We ran rev-vdW-DF2 on As_Bi in Ba2Bi intermetallic in I4/mmm, no. 139 (1/10 substitution) (remark: doubtful: it includes the strain energy of another functional's geometry) and found that its ΔE_sub is 0.0 eV.